r2SCAN meta-GGA predicts that C on Si's site next to Cl on C's site in 4H-SiC (P63mc) (4H polytype, charge +3, Cs symmetry, atom: the defect's C, with 3 C as neighbours) has an Einstein wavenumber ν̃_E in the stiffest direction with the remaining atoms held fixed of 827 cm⁻¹, a ν̃_E (intermediate-stiffness axis, all other atoms fixed) of 811 cm⁻¹ and a single-atom vibrational frequency in the softest direction with all other atoms frozen of 698 cm⁻¹.
r2SCAN meta-GGA gives a defect pair of a nitrogen interstitial defect and a nitrogen interstitial defect (N_i–N_i) in monoclinic hafnia (charge 0, C1 symmetry, atom: the other of the defect's two N, with 1 N and 4 Hf as neighbours) an Einstein wavenumber ν̃_E in the stiffest direction with the remaining atoms held fixed of 1506 cm⁻¹, a ν̃_E (intermediate-stiffness axis, all other atoms fixed) of 469 cm⁻¹ and a single-atom vibrational frequency in the softest direction with all other atoms frozen of 310 cm⁻¹.
RPBE at r2SCAN's lattice predicts that a defect pair of an oxygen self-interstitial and a hafnium substitutional on silicon (O_i–Hf_Si) in α-quartz silicon dioxide (charge 0, C1 symmetry, atom: the defect's O, with 1 O and 1 Hf as neighbours) has an Einstein wavenumber ν̃_E in the stiffest direction with the remaining atoms held fixed of 592 cm⁻¹.
PBEsol at r2SCAN's lattice gives a magnesium interstitial defect (Mg_i) in diamond cubic silicon (charge +2, Td symmetry, atom: the defect's Mg, with 10 Si as neighbours) a highest local vibrational mode (LVM) frequency with only this atom allowed to move (64-site supercell, single-k-point sampling) of 311 cm⁻¹.